* tetragonal Al₂CoMn in P4/mmm, No. 123, (110) surface plane, 5.9 Å slab: r2SCAN net magnetization 1.02 μ_B/atom
* tetragonal Al₅Mn₂ in P4/mbm, No. 127, (100) surface plane, 4.4 Å slab: PBE net magnetization 0.75 μ_B/atom
* tetragonal rutile O₂V, (100) surface plane, 9.1 Å slab: r2SCAN net magnetization 0.33 μ_B/atom
* Fe2C in Pnnm: PBEsol net magnetization 0.99 μ_B/atom [experiment: Fe2C (ε): saturation moment per atom = 1.15 μB]